{"compound": "PbLu3S4", "space_group": "Pm-3m", "method": "SevenNet-0 (machine-learned potential)", "shear modulus (Hill average) [GPa]": 15.92, "Young's modulus (Hill average) [GPa]": 44.41, "elastic constant C11 [GPa]": 148.9, "elastic constant C12 [GPa]": 31.45, "elastic constant C44 [GPa]": 3.80, "Poisson's ratio (Hill average)": 0.395}
{"compound": "Nb3TaSe8", "space_group": "P2/m", "system": "under biaxial strain of +0.5% in the (100) plane", "method": "SevenNet-l3i5 (machine-learned potential)", "volume [Å³ per atom]": 22.6}
{"compound": "Ga10Pt2ScY", "space_group": "Pmmm", "method": "optB88-vdW", "formation energy [eV per atom]": -0.51}
{"compound": "CdCu2GeTe4", "space_group": "I-4", "method": "PET-OMAD-S (machine-learned potential)", "elastic constant C44 [GPa]": 25.53}
{"compound": "Co2Fe3O5", "space_group": "R-3m", "system": "under uniaxial strain of -1.5% in the [0001] direction, other dimensions fixed", "method": "PBEsol", "largest spin moment on one atom [μB]": 3.465}
{"compound": "SnCSi2O8", "space_group": "C2", "system": "-0.75% biaxial strain in the (001) plane", "method": "LDA", "remark": "doubtful: it includes the strain energy of another functional's geometry", "energy relative to the unstrained cell [meV/atom]": -2.780}
{"compound": "ScYO3", "space_group": "P2/m", "system": "under biaxial strain of -0.5% in the (001) plane", "method": "PBE", "lattice constant a [Å]": 5.773, "lattice constant b [Å]": 3.569, "lattice constant c [Å]": 6.100, "density [g/cm³]": 4.807, "mean distance to the nearest neighbour [Å]": 2.151, "shortest distance from O to its first shell of neighbours [Å]": 2.029, "observed": "unstrained ScYO3 (perovskite, Pnma): density = 4.931 g/cm³ (from unit-cell volume)"}
{"compound": "Nb2HfN3", "space_group": "I4/mmm", "system": "uniaxially strained by -2% along [001]", "method": "PET-MAD-S 1.6 (machine-learned potential)", "volume [Å³ per atom]": 11.0}
{"compound": "Ti3NbO8", "space_group": "Pmm2", "system": "under biaxial strain of +3% in the (100) plane", "method": "r2SCAN", "calculated band gap [eV]": 0.00}
{"compound": "4H-Ag", "space_group": "P63/mmc", "system": "+0.75% uniaxial strain along [1-100]", "method": "EAM (force field)", "lowest optical phonon at the zone centre (negative if imaginary) [cm⁻¹]": 49.35}
{"compound": "Hf4AgZnAl6", "space_group": "C2/m", "system": "+4.5% shear strain between [010] and [100]", "method": "rev-vdW-DF2", "density of states within about 0.4 eV of the Fermi level [states/eV per atom]": 0.546, "energy relative to the unstrained cell [meV/atom]": 9.039, "shear stress [GPa]": 3.691}
{"compound": "Ru3O4", "space_group": "Fd-3m", "system": "at the lattice parameters of Fe3O4", "method": "LDA+U", "magnetic moment [μB per atom]": 0.08}
{"compound": "cubic CdRbF3", "space_group": "Pm-3m", "method": "LDA+U", "calculated smallest direct gap [eV]": 4.818}
{"compound": "Mo2SSe2Te", "space_group": "P3m1", "system": "+1.6% biaxial strain in the (0001) plane, other dimensions held", "method": "PBE0@PBE", "calculated band gap [eV]": 1.40}
{"compound": "In2GaSb3", "space_group": "I-4m2", "method": "PBEsol", "lowest optical phonon at the zone centre (negative if imaginary) [cm⁻¹]": 32.91}
{"compound": "Hg4STe3", "space_group": "Pmm2", "method": "Stillinger-Weber (force field)", "remark": "without LO-TO splitting", "highest zone-center phonon [cm⁻¹]": 327}
{"compound": "Y3Al5N8", "space_group": "Cm", "method": "PBE", "hole mass (harmonic mean over directions) [m_e]": 1.908}
{"compound": "W2N", "space_group": "I41/amd", "method": "PBEsol", "density [g/cm³]": 17.74, "mean distance to the nearest neighbour [Å]": 2.098, "lattice constant a [Å]": 4.253, "lattice constant c [Å]": 7.899, "mean distance from the W site to its 3 nearest neighbours [Å]": 2.119, "observed": "W2N (cubic, Fm-3m): density = 17.8 g/cm³ (298 K)"}
{"compound": "CrMgO4", "space_group": "Cmcm", "method": "optB88-vdW", "hole mass (harmonic mean over directions) [m_e]": 2.042}
{"compound": "TiZrPtS6", "system": "2D sheet", "method": "PBE", "lattice constant a [Å]": 6.044, "mean distance to the nearest neighbour [Å]": 2.447, "height between the outermost atoms [Å]": 2.882}
{"compound": "ilmenite-type LiAsO3", "method": "r2SCAN", "static dielectric constant": 10.1}
{"compound": "TiGe", "space_group": "P63/mmc", "method": "PET-MAD-S 1.6 (machine-learned potential)", "volume [Å³ per atom]": 21.8}
{"compound": "Sn4Ag4LaGd", "space_group": "P4mm", "system": "under biaxial strain of -1% in the (110) plane", "method": "PBEsol", "lattice constant a [Å]": 4.465, "lattice constant c [Å]": 11.64, "density [g/cm³]": 8.605, "mean distance to the nearest neighbour [Å]": 2.808, "shortest distance from Ag to its first shell of neighbours [Å]": 2.583, "longest distance from Ag to its first shell of neighbours [Å]": 2.789}
{"compound": "AlYSe3", "space_group": "R32", "system": "under biaxial strain of -3% in the (0001) plane", "method": "PBE0@PBE", "calculated smallest direct gap [eV]": 2.748}